Q: What does r2SCAN give for SrGa2Te4 (Cccm, no. 66)?
A: The net magnetization is 0.0 Bohr magnetons per atom.

Task: estimate the evGW0 from r²SCAN result for Cs2SnP2 (Ibam).
Answer: evGW0 direct band gap 3.11 eV

Q: What does PBEsol give for HoTaC2 (R-3m, no. 166)?
A: The cell volume per atom is 13 Å³ per atom.

Q: What does r²SCAN+rVV10 give for ScSCl (Pmmn)?
A: The computed bandgap energy is 2.3 eV.

Task: estimate the Meep, on r²SCAN with the gap of HSE06 result for Mn4Ta2O9 (P-3c1, no. 165).
Answer: wire-grid extinction ratio (ER) at λ = 248 nm 17.8 dB and optical transmission through the wire-grid polarizer (WGP) at 248 nm 56 %

Task: estimate the r2SCAN result for rosiaite (PbSb2O6).
Answer: shear modulus G 48 GPa and elastic modulus 124 GPa

Task: estimate the r²SCAN, of the electrons alone, at long wavelengths result for Cu2InBSe4 (I-4, no. 82).
Answer: Δn 0.020 and real part of the refractive index 3.054

Task: estimate the r2SCAN result for TaFeGe (Pnma, no. 62).
Answer: mass density 11.80 g/cm^3, formation energy ΔEcp relative to the most competing phases -19 meV per atom, cohesive energy per atom 5.75 eV/atom and N(EF) 0.44 per eV per atom

Q: What does TASK give for RbNaMg3O4 (Cm, no. 8)?
A: The computed Eg,dir^TASK − Eg,fund^TASK is 0.00 eV.

Task: estimate the r2SCAN result for GaGeO2 (R-3m).
Answer: bulk modulus B 151 GPa

Q: What does strained cells' levels (r²SCAN, without spin-orbit coupling) give for kesterite Ag2ZnSiS4?
A: The electron deformation potential is 6.1 eV.

Task: estimate the r2SCAN result for KSn2 (P6_3/mmc, no. 194).
Answer: electrical resistivity due to phonon scattering at room temperature in the direction of highest conductivity, calculated with r²SCAN 39.78 micro-ohm cm

Q: What does r2SCAN give for Li2HfO3 (C2/c, no. 15)?
A: The shear modulus G is 69 GPa and the elastic modulus is 173 GPa.

Q: What does r2SCAN give for Na2CdSnS4 (I-4)?
A: The shear modulus G is 9 GPa and the elastic modulus is 24 GPa.

Q: What does r²SCAN+rVV10 give for Mg2Al2Se5 (P-3m1)?
A: The bulk modulus B is 40 GPa.

Task: estimate the GW (G0W0 from r²SCAN) result for ScAlO3 perovskite (Pnma).
Answer: computed bandgap energy 7.7 eV

Task: estimate the r2SCAN result for Cu2CdIn2Se5 (C2221).
Answer: shear modulus G 21 GPa and elastic modulus 57 GPa

Q: What does the Boltzmann equation for a metal (on r²SCAN's electron-phonon coupling, with PBEsol's spin-orbit correction) give for TlZr3N2 (P6_3/mmc, no. 194)?
A: The r2SCAN electron mean free path at room temperature, including any spin-orbit correction is 2.7 nm, the phonon-limited electrical resistivity at room temperature (r2SCAN, including any spin-orbit correction) is 97.08 micro-ohm cm, the r2SCAN square-wire resistivity ρ (w = 8 nm, T = 300 K, any SOC correction included) is 130.5 micro-ohm cm, the electron Drude lifetime τD at room temperature from r2SCAN, with spin–orbit correction if any is 6.3 fs, the resistivity along the most resistive direction divided by that along the least resistive (r²SCAN, any spin-orbit correction included) is 1.04 and the r2SCAN electron-phonon resistivity at room temperature in the lowest-resistivity direction, including any SOC correction is 95.90 micro-ohm cm.

Task: estimate the HSE06 result for KNd2NbO6 (P2_1/c, no. 14) (remark: 4f levels left out).
Answer: computed bandgap energy 5.2 eV

Task: estimate the r2SCAN result for Fe5Ni4 (I4/mmm, no. 139).
Answer: mass density 8.43 g/cm^3, formation energy ΔEcp relative to the most competing phases 9 meV per atom, cohesive energy per atom 4.75 eV/atom and N(EF) 0.64 per eV per atom

Task: estimate the r2SCAN result for BiSc4Te3 (I4/mmm, no. 139).
Answer: net magnetization 0.0 Bohr magnetons per atom

Task: estimate the HSE06 result for LaScS3 (Pnma, no. 62).
Answer: computed Eg (direct) 2.79 eV and computed electronic band gap Eg with SOC included 2.77 eV

Task: estimate the r²SCAN+rVV10 result for half-Heusler YPdSb.
Answer: enthalpy of formation -1.2 eV/atom

Q: What does r²SCAN+rVV10 give for Na3AlAs2 (Ibam)?
A: The net magnetization is 0.0 Bohr magnetons per atom.